Simulation summary

Q: What does r²SCAN give for Fe7Ni3 (C2/m, no. 12)?
A: The modulus of rigidity (G) is 69 GPa and the elastic modulus is 185 GPa.

Q: What does Boltzmann equation in r2SCAN give for Ag2FeSnSe4 (I-42m, no. 121) (remark: without scattering by spins)?
A: The κL anisotropy (max/min) at 300 K from the r²SCAN phonon BTE is 1.24, the smallest principal value of the lattice thermal conductivity tensor at 300 K from the Boltzmann transport equation with r²SCAN is 0.96 W/(m·K) and the mean κ_lat at T = 300 K obtained by solving the phonon Boltzmann equation with r2SCAN force constants is 1.11 W/(m·K).

Q: What does r2SCAN+U give for LiMnVF6 (P321, no. 150)?
A: The bulk modulus K is 84 GPa.

Task: estimate the r²SCAN result for silver metagermanate (P2_12_12_1, no. 19).
Answer: mass density 6.49 g/cm^3, formation energy ΔEcp relative to the most competing phases 18 meV per atom and E_coh 3.97 eV per atom

Q: What does strained cells' levels (r2SCAN, without spin-orbit coupling) give for CsLaTe2 (R-3m, no. 166)?
A: The DP constant for holes is 2.2 eV.

Q: What does r2SCAN+rVV10 give for La3Bi7 (Cmmm, no. 65)?
A: The mass density is 9.91 g/cm^3, the formation energy ΔEcp relative to the most competing phases is 51 meV per atom, the E_coh is 3.77 eV per atom and the DOS at the Fermi level is 0.54 per eV per atom.

Q: What does r²SCAN give for a (113)-oriented Pd8GaSn2 surface (P4/mmm, no. 123)?
A: The specific surface energy is 1.28 J m-2.

Task: estimate the r2SCAN+rVV10 result for Rb2HfS3 (Pnma, no. 62).
Answer: E_form -1.74 eV per atom